ordered HfNI₀.₅Cl₀.₅ (space group P2₁/m, #11) was studied in r2SCAN+D4, where its volume equals 19.6 Å³ per atom. HF with trifluoroacetic acid, 140 °C, 10000 Pa was studied in B3LYP-D3(BJ) saddle energies with OrbMol vibrations in Eyring rates (remark: the pressure is the additive's, beside 1,000 Pa of HF), where its proportion of the nitride etch rate attributable to the co-reactant equals 1, its log₁₀ of the etch rate R_nitride in nm·min⁻¹ equals -0.10 and its log₁₀ of the nitride selectivity S_nitride equals 8.09. A neutral Ni vacancy in ScNi2In (space group Fm-3m) was studied in r2SCAN, where its total magnetic moment difference (cell with one vacancy minus perfect cell) equals 0.00 Bohr magnetons. CaHF (space group P4₂/mmc, #131) was studied in r2SCAN, where its magnetization M equals 0.00 μB/atom.